| formula | case | method | remark | desorption energy (E_des) of the etch product [eV] |
|---|---|---|---|---|
| β-PbF2 (111) facet | reaction PbCl* + F* → Pb vacancy + PbFCl(g) at a top Pb atom (originally bonded to 7 F), 1.35 nm^2 surface supercell | r2SCAN+rVV10 | not checked against measurements; may include a rearrangement of the surface; the vacancy's form may be peculiar to r2SCAN+rVV10 | 2.90 |
| surface-fluorinated bixbyite In2O3(111) (F coverage: 3.4 atoms/nm²) | reaction In(N2H4)* + 3 F* → In vacancy + InF3(N2H4)(g) at a top In atom (originally bonded to 3 O and 3 F), 1.78 nm^2 surface supercell | HSE06-D3(BJ)//r2SCAN+rVV10 | not checked against measurements; a state may be metastable | 5.53 |
| fluorinated rutile SnO2(110), with 9.3 F per nm² | reaction Sn(CH3)3* + F* → Sn vacancy + SnF(CH3)3(g) at a top Sn atom (originally bonded to 5 O and 1 F), 1.29 nm² cell | r2SCAN+rVV10 | not checked against measurements; a state may be metastable; sensitive to the slab's thickness | 2.44 |
| Ni(111) with an adatom | reaction NiCl2(N2H4)2* → NiCl2(N2H4)2(g) at the added Ni atom (originally bonded to 3 Ni), 1.30 nm² cell | rev-vdW-DF2//r2SCAN+rVV10 | not checked against measurements; a state may be metastable; another spin state is close in energy | 2.44 |